Simulation summary

[DFT (r2SCAN)] LaCu2Ga2 (space group I4/mmm): lightness (L*) = 74, CIELAB red-green coordinate a* = 11, CIE 1976 b* coordinate = 3, chroma (C*_ab) = 11
[DFT (r2SCAN)] EuC10 (space group Im-3): lightness (L*) = 73, CIELAB red-green coordinate a* = 0.00, CIE 1976 b* coordinate = 9, chroma (C*_ab) = 9
[DFT (r2SCAN)] CuAg2In4 (space group C2/m): lightness (L*) = 92, CIELAB red-green coordinate a* = 0.00, CIE 1976 b* coordinate = 0.00, chroma (C*_ab) = 0.00
[r2SCAN+rVV10] Ba4Pt2Br (space group R-3m): lightness (L*) = 49, CIELAB red-green coordinate a* = 19, CIE 1976 b* coordinate = 5, chroma (C*_ab) = 20